Computed values

DFT (r2SCAN) run on β-Ga₂O₃ in C2/m, palladium at the gallium position (PdGa), 6-fold O-coordinated Ga site, mean distance 2.00 Å, total magnetic moment 1 μB for q = 0 and 2 μB for q = -1 finished: mass-weighted displacement ΔQ between charge states 0 and -1 = 1.91 amu^½ Å, largest single-atom relaxation between charge states 0 and -1 = 0.18 Å